a free-standing (010) film of 6 cation layers cut from monoclinic (P21/c) HfO2, 2×1 cell, bare; PBEsol on r2SCAN+rVV10 geometries (remark: not checked against measurements); E_surf (mean of both faces) 1.48 J/m²; energy measured from that of the bulk P21/c monoclinic structure 405.1 meV per cation; absolute vacuum-level difference between the two surfaces 0.00 eV